RbEuCl3 in Pnma | DFT-PBE | density: 3.36 g/cc | decomposition energy (negative if stable): -6 meV per atom | E_coh per atom: 3.67 eV/atom
TmInO3 in R32 | DFT (r2SCAN) | density: 8.29 g/cc | decomposition energy (negative if stable): 54 meV per atom
Mo2Te3S in Cm | r2SCAN+D4 | density: 6.83 g/cc | decomposition energy (negative if stable): 112 meV per atom | DOS at the Fermi level: 0.18 per eV per atom
YBC2N2 in R-3m | r2SCAN+rVV10 | density: 2.85 g/cc | decomposition energy (negative if stable): 926 meV per atom | E_coh per atom: 6.17 eV/atom | DOS at the Fermi level: 0.08 per eV per atom
FeCr2Cl6 in Pnnm | r2SCAN+U+rVV10 | density: 3.16 g/cc | decomposition energy (negative if stable): 19 meV per atom
pašavaite (Pd3Pb2Te2) | DFT-PBE | density: 9.46 g/cc | decomposition energy (negative if stable): -31 meV per atom | E_coh per atom: 3.50 eV/atom | DOS at the Fermi level: 0.25 per eV per atom [measured: density = 10.18 g/cm³ (pašavaite, calculated from X-ray cell)]
Rb3Mn4F12 in P4/mmm | r2SCAN+U | density: 4.09 g/cc | decomposition energy (negative if stable): 14 meV per atom | DOS at the Fermi level: 0.16 per eV per atom
AuIn2 in Fm-3m | DFT (r2SCAN) | density: 9.99 g/cc | E_coh per atom: 3.05 eV/atom | DOS at the Fermi level: 0.328 per eV per atom [measured: density = 10.3 g/cm³]
elpasolite K2NaCoF6 | DFT (r2SCAN) | density: 3.42 g/cc | E_coh per atom: 4.07 eV/atom
WTe2 (tungsten(IV) telluride) in Pa-3, ISPIN = 1 | r2SCAN+rVV10 | density: 9.95 g/cc | E_coh per atom: 4.06 eV/atom | DOS at the Fermi level: 1.37 per eV per atom [measured: WTe2 (orthorhombic, Pmn21): density = 9.43 g/cm³ (298 K)]
InSn2Ge2Te in P-3m1 | r2SCAN+rVV10 | density: 5.60 g/cc | decomposition energy (negative if stable): 19 meV per atom | E_coh per atom: 3.49 eV/atom
PbTe2F10 in P-4m2 | DFT (r2SCAN) | density: 5.09 g/cc | decomposition energy (negative if stable): 24 meV per atom | E_coh per atom: 3.55 eV/atom
Y2MgPd2 in P4/mbm | DFT-PBE | density: 6.11 g/cc | decomposition energy (negative if stable): 5 meV per atom | E_coh per atom: 4.23 eV/atom | DOS at the Fermi level: 0.75 per eV per atom
KPdSn4 in I4/mcm | DFT (r2SCAN) | density: 5.72 g/cc | E_coh per atom: 3.24 eV/atom | DOS at the Fermi level: 0.51 per eV per atom
Hf3Ni2Sn3 in Cmcm | DFT-PBE | density: 10.94 g/cc | decomposition energy (negative if stable): 183 meV per atom | E_coh per atom: 5.15 eV/atom | DOS at the Fermi level: 0.84 per eV per atom
U2OsC3 in Immm | DFT (r2SCAN) | density: 14.20 g/cc | E_coh per atom: 7.21 eV/atom | DOS at the Fermi level: 0.476 per eV per atom
NaLi2Mg2H7 in I4/mmm | DFT (r2SCAN) | density: 1.25 g/cc | E_coh per atom: 2.32 eV/atom
Ca5Sn3 in I4/mcm | DFT-PBE | density: 3.59 g/cc | decomposition energy (negative if stable): 3 meV per atom | E_coh per atom: 3.03 eV/atom | DOS at the Fermi level: 0.49 per eV per atom
Y(AsF6)F2 in P2/m | DFT-PBE | density: 2.57 g/cc | decomposition energy (negative if stable): 17 meV per atom | E_coh per atom: 4.50 eV/atom
CoAsO4 in P3121 | r2SCAN+U | density: 3.81 g/cc | decomposition energy (negative if stable): 102 meV per atom
CsKTeBr4 in Pmmm | DFT (r2SCAN) | density: 3.58 g/cc | decomposition energy (negative if stable): 68 meV per atom | E_coh per atom: 2.60 eV/atom
NaLu5C2O4 in C2/m | DFT (r2SCAN) | density: 10.08 g/cc | decomposition energy (negative if stable): 11 meV per atom | E_coh per atom: 6.48 eV/atom
La2CCl2 in P-3m1 | r2SCAN+rVV10 | density: 4.61 g/cc | E_coh per atom: 5.44 eV/atom
Hg3Cd6S8 in C2 | r2SCAN+rVV10 | density: 5.93 g/cc | decomposition energy (negative if stable): 26 meV per atom | E_coh per atom: 2.63 eV/atom
BaCo2Si2 in I4/mmm | DFT-PBEsol | density: 5.77 g/cc | DOS at the Fermi level: 0.34 per eV per atom
BiAlO3 in Cm | r2SCAN+rVV10 | density: 8.08 g/cc | E_coh per atom: 5.30 eV/atom [measured: BiAlO3 (perovskite, R3c): density = 8.201 g/cm³ (from unit-cell volume)]
Se (elemental selenium) in P-3m1 | r2SCAN+D3 | density: 5.50 g/cc | decomposition energy (negative if stable): 202 meV per atom [measured: Se (phase not stated): density = 4.79 g/cm³ (at STP)]
NaSbO2(OH)2 in P21212 | r2SCAN+rVV10 | density: 4.45 g/cc | decomposition energy (negative if stable): 6 meV per atom | E_coh per atom: 4.04 eV/atom
EuMoO4 in I41/a | DFT-PBE | density: 6.04 g/cc | decomposition energy (negative if stable): -119 meV per atom | E_coh per atom: 6.02 eV/atom | DOS at the Fermi level: 0.24 per eV per atom
Co4N (tetracobalt nitride) in Cmcm | DFT-PBE | density: 8.32 g/cc | decomposition energy (negative if stable): 165 meV per atom | E_coh per atom: 4.91 eV/atom | DOS at the Fermi level: 1.20 per eV per atom
BaAgPb in P63/mmc | DFT (r2SCAN) | density: 7.47 g/cc | decomposition energy (negative if stable): 60 meV per atom | E_coh per atom: 3.04 eV/atom | DOS at the Fermi level: 0.57 per eV per atom
CsTi2F9 in P4/mmm | DFT (r2SCAN) | density: 2.66 g/cc | E_coh per atom: 5.02 eV/atom